Sc<sub>6</sub>FePb<sub>2</sub> (space group No. 189)
functional: PBEsol
cell volume per atom: 21.9 Å³ per atom

RuTeSe (space group No. 31)
functional: HSE06
theoretical minimum vertical gap between the valence and conduction bands: 1.63 eV

KFeN (space group No. 129)
functional: r2SCAN+rVV10
remark: the magnetic order is undecided
maximum atomic magnetic moment μ<sub>max</sub>: 2.23 Bohr magnetons
magnetic polarization J: 0.00 T
absolute spin polarisation at the Fermi level: 0.0 %
energy by which FM order is favored over the best competing order: -1 meV per magnetic atom

Mg<sub>2</sub>P<sub>2</sub>Se<sub>6</sub> (space group No. 148)
functional: r²SCAN
formation energy per atom: -0.73 eV per atom

BaHfSe<sub>3</sub> (space group No. 167)
functional: r2SCAN+rVV10
magnetization M: 0.00 μ_B/atom

Ca<sub>4</sub>Cu<sub>3</sub>ThO<sub>12</sub> (space group No. 204)
functional: r²SCAN
formation energy per atom: -1.86 eV per atom

Sc4N2S3 (space group C2/m)
functional: HSE06
theoretical minimum vertical gap between the valence and conduction bands: 2.46 eV

Pb<sub>3</sub>Tm<sub>4</sub>O<sub>9</sub> (space group No. 146)
functional: r²SCAN
cell volume per atom: 15.6 Å³ per atom

Li3YNiSi2 (space group P4/nmm)
functional: PBE
formation energy per atom: -0.48 eV per atom

AcTeBr (space group No. 62), gap: HSE06, wavelength: 589, thickness: 500
functional: r2SCAN+D4 with independent particles and HSE06's gap, where absorption reaches 1 per μm
optical absorption edge taken at α = 1 μm⁻¹: 2.56 eV

V-phase Sc<sub>2</sub>AlSi<sub>2</sub>, compare: elements
functional: RPBE
GGA-RPBE atomic volume: 17.86 Å³ per atom
ΔE<sub>f</sub> (RPBE): -0.678 eV per atom

Ca<sub>3</sub>As<sub>4</sub> (space group No. 43), gap: G0W0, wavelength: 589, thickness: 500
functional: r2SCAN with independent particles and G0W0's gap, where absorption reaches 1 per μm
remark: by direct transitions alone, 0.40 eV above the indirect gap
optical absorption edge taken at α = 1 μm⁻¹: 1.62 eV